When X2-Sc2SiO5 (C2/c) (element: O, hole: whole) is calculated with r²SCAN, with a whole hole, the first inflection of the O K edge with a whole hole is 531.7 eV, the first peak of the O K edge with a whole hole is 533.5 eV, the cross-section at the first peak of the O K edge with a whole hole is 0.685 Mb and the tallest peak of the O K edge with a whole hole is 537.6 eV.
When Zn2Ti5N3 (R-3m, No. 166) is calculated with phonons alone in r²SCAN, at 300 K, the mean free path of electrons at 300 K in r2SCAN, with any correction for spin-orbit coupling is 5.7 nm and the phonon-limited resistivity at 300 K in r2SCAN, with any correction for spin-orbit coupling is 51.43 μΩ cm.
We ran r2SCAN on a (113) slab of YAu6Si2 (P4/mmm, No. 123) and found that its work function is 4.73 eV.
When a (170) slab of MnFeB3 (Cmcm, No. 63) is calculated with r2SCAN, the surface energy is 2.02 J/m².
We ran r2SCAN on Y2ScN3 (P-3m1, No. 164) and found that its lattice thermal conductivity in its best direction at 300 K by the Boltzmann equation in r2SCAN is 12.13 W/(m K), its mean lattice thermal conductivity with one isotope of each element at 300 K by the Boltzmann equation in r2SCAN is 11.85 W/(m K), its share of the heat-carrying phonons' scattering that is by four-phonon collisions at 300 K by the Boltzmann equation in r2SCAN is 8.9 %, its free path beyond which half of the heat is carried at 300 K by the Boltzmann equation in r2SCAN is 20.1 nm, its lattice thermal conductivity along a at 300 K by the Boltzmann equation in r2SCAN is 12.13 W/(m K) and its lattice thermal conductivity along b at 300 K by the Boltzmann equation in r2SCAN is 12.13 W/(m K).
We ran rev-vdW-DF2 on ZrSe3 (zirconium triselenide) (P2_1/m, No. 11) and found that its net magnetic moment is 0.00 μB per atom.
We ran strained cells' levels (r²SCAN, without spin-orbit coupling) on zinc-blende cadmium(II) telluride (F-43m, No. 216) (temperature: 600, bands: hse06, carriers: electrons, doping: 19) and found that its electrons' deformation potential is 5.3 eV.
When AuScS2 (R-3m, No. 166) is calculated with perturbation theory (r²SCAN), the electronic permittivity, as AMSET was given it is 7.2.
When Mn2FeGe3 (Cmmm) is calculated with r2SCAN, the bulk modulus is 128 GPa.
We ran ensemble Monte Carlo (on r²SCAN's valleys corrected by HSE06) on GaAl3N4 (Pm) and found that its mean velocity of electrons over their first 50 nm at 300 kV/cm is 2.48 10⁷ cm/s and its drift velocity of electrons at 300 kV/cm is 2.59 10⁷ cm/s.
We ran r²SCAN, for the best-conducting or the mean polarisation on Lu3NiGa5 (P-62m, No. 189) (remark: above a zero of ε1 at 0.58 eV that is too damped to count) and found that its energy of the lowest plasmon for the best-conducting or the mean polarisation is 14.99 eV.
We ran r2SCAN on KAg2As2 (I4/mmm, No. 139) and found that its bulk modulus is 56 GPa.